Calculated properties

## *SiCl2OCH(CH2N(CH3)2)(CH3) → *SiClOCH(CH2N(CH3)2)(CH3) + *Cl on NiSi(111) (Ni/Si-term.)
harmonic transition-state theory on optB88-vdW//rev-vdW-DF2 results
remark: the same calculation in rev-vdW-DF2 missed its lab check on barriers
lg(k_fwd/s⁻¹) at 200 °C: 10.8
lg(k_fwd/s⁻¹) at 300 °C: 11.1
lg(k_fwd/s⁻¹) at 400 °C: 11.4
base-10 logarithm of the per-site reverse rate constant in s⁻¹ at 300 °C and unit coverages: 6.0

## the gas-phase dissociative ionization e⁻ + GeMe2F2 → GeMe2F + F⁺ + 2 e⁻
PBE0-D3(BJ)//ωB97X-D3(BJ) results
remark: not checked against measurements
thermochemical threshold at 0 K: 22.99 eV

## monoclinic HfO2, Hg-on-Hf substitution, net spin moment: 1 μB for charge -3, 0 μB for charge -4, metastable defect configuration for charge -3
r²SCAN results
remark: one charge is never the lowest (negative U); it has rearranged away from the named sites; such values missed their lab check
Franck–Condon energy EFC in final charge state -3, from the ground-state geometry of initial charge state -4: 1.22 eV
HR factor, q = -3, starting at the q = -4 geometry: 73
accepting-mode phonon energy ħΩ for charge state -3, along the -3/-4 configuration coordinate: 13 meV
Franck–Condon energy EFC in final charge state -4, from the ground-state geometry of initial charge state -3: 1.45 eV
HR factor, q = -4, starting at the q = -3 geometry: 69
accepting-mode phonon energy ħΩ for charge state -4, along the -3/-4 configuration coordinate: 18 meV

## amorphous InGaZnO_x (In/Ga/Zn molar ratio 1/1/4), O atom (bonded to 1 In, 1 Ga and 1 Zn; 2.44 Å from the defect) at interstitial H (charge -1; as a hydroxyl; nearest metals Zn at 2.4 Å, Zn at 2.4 Å, Ga at 3.1 Å, In at 3.4 Å and Ga at 3.4 Å)
r²SCAN results
remark: not checked against measurements; a learned potential made the glass; metals trap two of the electrons, and in HSE06 such forms are almost never as stable as charge +1; without the cell's charged background, about 0.2 eV higher per unit of positive charge; with the core hole its sign may differ
O 1s BE shift (initial state only) vs. mean O BE of the defect-free film: -0.52 eV
initial-state chemical shift of the O 1s XPS binding energy from the same atom's defect-free value: -0.08 eV

## the Σ9 (111)/(-1-15)[1-10] asymmetric tilt grain boundary in diamond-cubic Si
PBEsol results
remark: not checked against measurements
grain boundary energy: 0.607 J m-2

## a-SiO2 with a surface Si-CH3 concentration of 4.1 × 10¹⁴ cm⁻², etch step (*O)2Si(CH3)2 + HCl(g) → (*O)SiCl(CH3)2 + *OH (HCl breaking the Si-O back bond), site: Si, initial bonds: O 1.64 Å, O 1.65 Å, C 1.84 Å, C 1.85 Å, bond broken: 1.65 Å, cell area: 1.45 nm²
rev-vdW-DF2//r2SCAN+rVV10 results
remark: not checked against measurements; one patch of a glass that a learned potential made; one site of one small amorphous model
E_ads = E(surface + reactant) − E(surface) − E(reactant): -0.31 eV
reaction energy from separated reactants to product at the most favorable site found: -0.84 eV

## amorphous In-Ga oxide (In:Ga = 1:2), O atom (neighbours Ga at 1.82 Å (which has 4 O), Ga at 1.88 Å (4 O), In at 2.15 Å (4 O); 2.83 Å from the defect) at an O vacancy (charge +1; the missing O was bonded to 1 In and 3 Ga; nearest metals Ga at 2.1 Å, In at 2.1 Å, Ga at 2.2 Å, Ga at 2.4 Å and Ga at 3.2 Å)
r²SCAN results
remark: a learned potential made the glass; it may ionize in a larger cell; this form is never the stable one in HSE06
s contribution to the local spin moment in the PAW sphere: 0.011 electrons
atomic p spin population (PAW sphere): 0.047 electrons

## a-WO3 (4.1 OH/nm², model of W native oxide) vs. a-SiO2 (4.1 OH/nm²), initial uptake of HfI4 with no inhibitor, precursor pressure at the surface 10 Pa
transition-state theory on HSE06-D3(BJ)//r2SCAN+rVV10 (no better than guessing on published processes) results
remark: r2SCAN+rVV10 missed its lab check on sticking probabilities; first steps on ideal surfaces, not a film's selectivity; one patch of a glass that a learned potential made; the reference surface relaxed to a lower form; the slab has a lower form; this approach missed its lab check on selectivity
base-10 logarithm of the oxidized-W-to-SiO2 uptake rate ratio at 150 °C: 0.0
base-10 logarithm of the oxidized-W-to-SiO2 uptake rate ratio at 250 °C: 0.0
base-10 logarithm of the oxidized-W-to-SiO2 uptake rate ratio at 350 °C: 0.0

## pair of neutral Na and Nb atoms in vacuum, lowest electronic state identified
scalar-relativistic r2SCAN results
energy of the highest occupied orbital at an internuclear distance of 1.8 Å: -3.56 eV
energy of the highest occupied orbital at an internuclear distance of 2 Å: -2.78 eV
energy of the highest occupied orbital at an internuclear distance of 2.2 Å: -2.56 eV
energy of the highest occupied orbital at an internuclear distance of 2.4 Å: -2.44 eV
energy of the highest occupied orbital at an internuclear distance of 2.6 Å: -3.41 eV

## bare Si0.5Ge0.5(100), with buckled dimers (p(2×2)), (tert-butyl)phosphine adsorbed, 1.22 nm² cell, gas at 10 Pa
transition-state theory on rev-vdW-DF2//r2SCAN+rVV10 results
remark: not checked against measurements; one random arrangement of the alloy
lg θeq for molecular adsorption at 250 °C, with no reactions considered: -0.1

## 2H-MoS2 (P63/mmc), interstitial F
r2SCAN+rVV10 results
Bader charge of the F atom in charge state +1: -0.67 e
Bader charge of the F atom in charge state -1: -0.70 e

## gas-phase dissociation W(vinyl)F5⁺ (rearranged) → W(vinyl)F4⁺ + F
ωB97M-V//ωB97X-D3(BJ) results
remark: not checked against measurements
dissociation energy at 0 K: 3.20 eV

## a 6-atom Pt cluster on bare TaC(100), unreacted with the surface
PBEsol results
remark: the same calculation in r2SCAN+rVV10 missed its lab check
energy of the heaped or upright form less the flat-lying form: -0.10 eV

## reaction SiOH* → OH* + Si* on Ru/Si-terminated CsCl-type RuSi(110)
RPBE//rev-vdW-DF2 results
remark: no saddle was found on the path
maximum energy along the proposed reaction path, relative to the adsorbed reactant: 1.48 eV

## Si3N4 (amorphous), reaction Si-N + H2 → Si-H + H-N of one molecule with one Si-N bond, averaged over 3 representative bonds
rev-vdW-DF2 on r2SCAN+rVV10 geometries results
remark: barely checked against measurements; a learned potential made the glass; probably about 0.2 eV too low, to judge by coupled cluster on molecules; many such bonds gave no path; at some sites the attacked bond doesn't fully break
energy of the transition state with respect to the separated reactants (free molecule and glass): 2.33 eV
barrier height from the molecule's lowest-energy configuration adjacent to the bond: 1.35 eV

## GaCl + H2O dissociation channel of the isolated GaCl(OH2) molecule
ωB97M-V//ωB97X-D3(BJ) results
remark: not checked against measurements
energy required to break the bond at T = 0 K: 0.30 eV